Calculated properties

Within r2SCAN, HfMnO3(11-26) surface in R3c is found to have a surface energy of 1.53 J m⁻². Within r2SCAN, SnHgCa(20-23) surface in P63mc is found to have a surface energy of 0.78 J m⁻². Within r2SCAN, N3H12KSn4F12(01-1) surface in P1 is found to have a surface energy of 0.16 J m⁻². Al2RhLi(01-18) surface in R-3m was studied in r2SCAN, where its surface energy equals 1.29 J m⁻². NiMgY2O6(100) surface in P21/c (spin-unpolarized) was studied in r2SCAN, where its surface energy equals 1.68 J m⁻². Within r2SCAN+rVV10, the (132) surface of MgZr4Pt4Au2Pb4Sn in I-4 (remark: may be polar) is found to have a surface energy of 1.47 J m⁻². Within r2SCAN+rVV10, ZnCd3Te2Se2(100) surface in Pmn21 is found to have a surface energy of 0.37 J m⁻². Within r2SCAN+U+rVV10, Cu2SO4(100) surface in I41/a (remark: may be polar) is found to have a surface energy of 0.81 J m⁻². Within PBEsol, Na9O7P(210) surface in P-4m2 (remark: perhaps lowered by a distortion) is found to have a surface energy of 0.03 J m⁻². SnPbKRbBr2Cl4(111) surface in P-1 was studied in r2SCAN+rVV10 (remark: perhaps lowered by a distortion), where its surface energy equals 0.24 J m⁻². The (100) surface of Cs13NaMgGe16 in P21/c was studied in r2SCAN (remark: perhaps lowered by a distortion), where its surface energy equals 0.22 J m⁻². Within r2SCAN, NbKS2(0001) surface in P63/mmc is found to have a surface energy of 0.54 J m⁻².